monoclinic Lu4Pd3PtSi4 (space group #5) by PET-MAD-S 1.6 (machine-learned potential) → transverse speed of sound in a polycrystal 1.911 km/s, elastic Debye temperature 240.3 K
monoclinic Sc4Ni6SnGe3 (space group #6) by MACE-MPA-0 (machine-learned potential) → transverse speed of sound in a polycrystal 2.681 km/s, elastic Debye temperature 358.5 K
triclinic Mg5ZnGe3O12 (space group #1) by SevenNet-l3i5 (machine-learned potential) → transverse speed of sound in a polycrystal 2.955 km/s, elastic Debye temperature 413.0 K
triclinic Cs2Ti2Te3Se (space group #1) by r2SCAN → transverse speed of sound in a polycrystal 1.176 km/s, elastic Debye temperature 113.2 K
trigonal ZrTa3W8 (space group #156) by EAM (force field) → transverse speed of sound in a polycrystal 2.448 km/s, elastic Debye temperature 311.5 K
triclinic CoPt2Cu4 (space group #1) by EAM (force field) → transverse speed of sound in a polycrystal 1.902 km/s, elastic Debye temperature 278.8 K
monoclinic ZnCd3Hg6S2Te8 (space group #8) by PET-OMat-S (machine-learned potential) → transverse speed of sound in a polycrystal 1.501 km/s, elastic Debye temperature 154.8 K
triclinic Ba4Ni7PtP12 (space group #2) by PET-OMat-S (machine-learned potential) → transverse speed of sound in a polycrystal 2.603 km/s, elastic Debye temperature 316.5 K